Calculated properties

Compound  Space group  Case  Theory  Remark  Result
BaCaCu2Si2  P-3m1, No. 164  Si_Cu⁰, 24-atom simulation cell, with respect to the elemental phases  HSE06  doubtful: it includes the strain energy of another functional's geometry  defect formation enthalpy ΔHf -1.21 eV
Ta2WMoSe8  P3m1, No. 156  vanadium dopant on a Ta site (site 2 of 2), 1 out of 6  r2SCAN+D3(BJ)  -  D(E) averaged from about 0.4 eV below to about 0.4 eV above EF 0.248 states/eV per atom; spin polarization near the Fermi level -7.03 %; net spin magnetic moment per cell 2.956 Bohr magnetons; maximum atom-resolved spin moment 1.702 Bohr magnetons
Ru2CoCu  P-6m2, No. 187  Ru_Cu⁰, 36-atom simulation cell, with respect to the elemental phases  SOGGA  doubtful: it includes the strain energy of another functional's geometry  defect formation enthalpy ΔHf -0.22 eV
Ag12Ga3Sn  P4/mmm  Pb substituting for Ga (site 2 of 2), 1 in 6  r2SCAN  doubtful  substitution energy E_sub 0.46 eV